Computed values

WSTe, Mo substituting for W (6-fold site) in a sheet, 1 in 12 / DFT-r2SCAN / substitution energy: -0.43 eV
wakefieldite (VYO4), Pb substituting for vanadium (Pb_V), 1 out of 6 / DFT-PBEsol / substitution energy: 9.54 eV
Ga2Al5P7 (gallium aluminum phosphide) (space group R3m), As substituting for P (As_P) (site 5 of 7), 1 out of 21 / DFT (LDA) (remark: doubtful: it includes the strain energy of another functional's geometry) / substitution energy: 0.32 eV
Ru7B3 (space group P63mc), N substituting for B, 1 in 12 / DFT-r2SCAN / substitution energy: 2.28 eV
Pt-Ni compound Pt7Ni (space group Fm-3m), Co substituting for Ni (Co_Ni), 1 out of 4 / r2SCAN+rVV10 / substitution energy: -0.35 eV
TiTe (titanium telluride) (space group Pnma), Br substituting for Te (Br_Te), 1 out of 16 / DFT-PBEsol / substitution energy: 0.36 eV
In3GaAl2As6 (space group Pm), Zn substituting for Al (site 2 of 2), 1 in 4 / PET-MAD-S 1.6 (machine-learned potential) / substitution energy: 0.90 eV
Ti-Ru-Ir-Sn compound TiRuIrSn (space group I-4m2), Al substituting for Sn (Al_Sn), 1 out of 8 / DFT-HSE06 / substitution energy: -1.53 eV